Simulation summary

We ran PBEsol on Hf3NbC2N2 (R-3m) (remark: doubtful: the k-mesh, or the interpolation on it, may be too coarse) and found that its density of states N(E) averaged over approximately EF ± 0.2 eV is 0.282 states/eV per atom.
We ran r2SCAN on Cd3Sn2S3Te2 (R3m) and found that its density of states N(E) averaged over approximately EF ± 0.2 eV is 0.070 states/eV per atom.
We ran PBEsol+D3(BJ) on gallium(II) selenide (P63/mmc) and found that its density of states N(E) averaged over approximately EF ± 0.2 eV is 0.387 states/eV per atom, its avg. Fermi velocity vF is 6.797 10⁵ m/s and its energy difference ΔE with respect to the I4/mmm phase is 142.1 meV/atom.
We ran vdW-DF3-opt2 on Hf2C (hafnium carbide) (P-3m1) and found that its density of states N(E) averaged over approximately EF ± 0.2 eV is 0.673 states/eV per atom and its avg. Fermi velocity vF is 3.311 10⁵ m/s.
We ran r²SCAN-L on Nb2V3Ru3 (Cmmm) and found that its density of states N(E) averaged over approximately EF ± 0.2 eV is 0.860 states/eV per atom.
We ran HSE06 on ordered Ba0.5Sr0.5MgIn3 (C222) (biaxial ε∥ = -1.5%, (001) plane) and found that its density of states N(E) averaged over approximately EF ± 0.2 eV is 0.259 states/eV per atom, its energy difference ΔE with respect to the unstrained lattice is 3.610 meV/atom and its ⟨σ∥⟩ (tension positive) is -1.398 GPa.
When Zr2CrAg (P4/mmm) is calculated with r2SCAN, the density of states N(E) averaged over approximately EF ± 0.2 eV is 0.946 states/eV per atom and the avg. Fermi velocity vF is 3.173 10⁵ m/s.
When Sc2CoAs (scandium cobalt arsenide) (Amm2) (biaxial ε∥ = -2.4%, (010) plane) is calculated with r2SCAN, the density of states N(E) averaged over approximately EF ± 0.2 eV is 0.779 states/eV per atom, the avg. Fermi velocity vF is 2.283 10⁵ m/s, the energy difference ΔE with respect to the unstrained lattice is 12.14 meV/atom and the ⟨σ∥⟩ (tension positive) is -4.569 GPa.